Computed values

crystal  system  functional  remark  result
gaseous MoBr2(CO)2⁻  anion of: dibromodicarbonylmolybdenum  ωB97M-V//ωB97X-D3(BJ)  -  GS spin multiplicity 2
gaseous MnBr3⁺  rearranged, cation of: manganese tribromide  ωB97M-V//ωB97X-D3(BJ)  -  GS spin multiplicity 6
gaseous RuClBr  name: bromochlororuthenium  ωB97M-V//ωB97X-D3(BJ)  -  GS spin multiplicity 5
gaseous V(SiH3)Cl3  -  ωB97M-V//PBE0-D3(BJ)  -  multiplicity of the most stable spin state 2
gaseous Al(NH2)2⁻  anion of: diamidoaluminium  ωB97M-V//ωB97X-D3(BJ)  -  GS spin multiplicity 1
gaseous Rh(thd)(cod)  cod: 1,5-cyclooctadiene, thd: 2,2,6,6-tetramethyl-3,5-heptanedionato  ωB97M-V//PBE0-D3(BJ)  -  multiplicity of the most stable spin state 1
gaseous AlH(SH)⁻  anion of: hydrido(sulfanyl)aluminium  ωB97M-V//ωB97X-D3(BJ)  -  GS spin multiplicity 1
gaseous SiI(NMe2)2⁺  cation of: bis(dimethylamido)iodosilicon  ωB97M-V//ωB97X-D3(BJ)  -  GS spin multiplicity 1
gaseous Mo(NtBu)2H⁺  cation of: bis(tert-butylimido)hydridomolybdenum  ωB97M-V//ωB97X-D3(BJ)  -  GS spin multiplicity 1
gaseous Ge(guan)2  guan: N,N'-diisopropyl-2-dimethylamidoguanidinato  ωB97M-V//PBE0-D3(BJ)  -  multiplicity of the most stable spin state 1
gaseous Cu(iPr-amd)2  iPr-amd: N,N'-diisopropylacetamidinato  ωB97M-V//PBE0-D3(BJ)  -  multiplicity of the most stable spin state 2
gaseous Ru(O2CH)3  name: tris(formato)ruthenium  ωB97M-V//ωB97X-D3(BJ)  -  GS spin multiplicity 2
gaseous Zn(CH3CH)(C2H5)  -  ωB97M-V//ωB97X-D3(BJ)  -  GS spin multiplicity 2
gaseous Ir(SiH2Cl)Cl2  -  ωB97M-V//ωB97X-D3(BJ)  -  GS spin multiplicity 3
gaseous Pt(MeCp)Me2⁻  anion of: dimethyl(methylcyclopentadienyl)platinum  ωB97M-V//ωB97X-D3(BJ)  -  GS spin multiplicity 1
gaseous MoCl2(CO)2⁻  anion of: dicarbonyldichloromolybdenum  ωB97M-V//ωB97X-D3(BJ)  -  GS spin multiplicity 2
gaseous P(CF3)  name: (trifluoromethyl)phosphorus  ωB97M-V//ωB97X-D3(BJ)  -  GS spin multiplicity 3
gaseous B(AsH3)⁻  in loosely held pieces, anion of: (arsine)boron  ωB97M-V//ωB97X-D3(BJ)  -  GS spin multiplicity 3
gaseous GaCl(OiPr)⁺  cation of: chloro(isopropoxo)gallium  ωB97M-V//ωB97X-D3(BJ)  the ion is at best metastable  GS spin multiplicity 1
gaseous Ru(dmbd)(CO)2⁺  cation of: dicarbonyl(2,3-dimethylbutadiene)ruthenium  ωB97M-V//ωB97X-D3(BJ)  -  GS spin multiplicity 2
gaseous RuF3Cl⁻  anion of: chlorotrifluororuthenium  ωB97M-V//ωB97X-D3(BJ)  -  GS spin multiplicity 4
gaseous Ru(CO)4(thf)⁺  cation of: tetracarbonyl(tetrahydrofuran)ruthenium  ωB97M-V//ωB97X-D3(BJ)  -  GS spin multiplicity 2
gaseous MoOCl(OEt)⁺  cation of: chloro(ethoxo)oxomolybdenum  ωB97M-V//ωB97X-D3(BJ)  -  GS spin multiplicity 2
gaseous Au(PF3)⁻  anion of: (trifluorophosphine)gold  ωB97M-V//ωB97X-D3(BJ)  -  GS spin multiplicity 1
gaseous Mo(NMe2)4  -  ωB97M-V//PBE0-D3(BJ)  -  multiplicity of the most stable spin state 1
gaseous Zr(NEtMe)3⁺  rearranged, cation of: tris(ethylmethylamido)zirconium  ωB97M-V//ωB97X-D3(BJ)  -  GS spin multiplicity 1
gaseous PtCl(CO)⁺  cation of: carbonylchloroplatinum  ωB97M-V//ωB97X-D3(BJ)  -  GS spin multiplicity 1
gaseous AuBr2⁺  rearranged, cation of: gold dibromide  ωB97M-V//ωB97X-D3(BJ)  a ground state's spin is unsure; the ion may have a lower form  GS spin multiplicity 1
gaseous NiCl  -  ωB97M-V//PBE0-D3(BJ)  -  multiplicity of the most stable spin state 2
gaseous TiEtCl2⁻  rearranged, anion of: dichloro(ethyl)titanium  ωB97M-V//ωB97X-D3(BJ)  -  GS spin multiplicity 3
gaseous Te(SiH3)⁺  cation of: (silyl)tellurium  ωB97M-V//ωB97X-D3(BJ)  -  GS spin multiplicity 3
gaseous NiHI⁺  rearranged, cation of: hydridoiodonickel  ωB97M-V//ωB97X-D3(BJ)  -  GS spin multiplicity 2